DFT results

According to LDA, beta-Si3N4 (P63/m) has a theoretical maximum gap around the Fermi energy of 4.156 eV and a theoretical gap between the highest occupied and lowest unoccupied levels of 4.156 eV. Measurements on Si3N4 (amorphous) find a band gap of 5.0 eV (298 K).